Fe14AlSi (P4/mmm); r²SCAN; plasma frequency: 4.58 eV; rms Fermi velocity: 4.19 ×10⁵ m/s; resistivity times mean free path: 12.5 ×10⁻¹⁶ Ω m²; lowest plasma frequency: 4.37 eV; highest plasma frequency: 4.96 eV; resistivity times mean free path along best axis: 10.5 ×10⁻¹⁶ Ω m²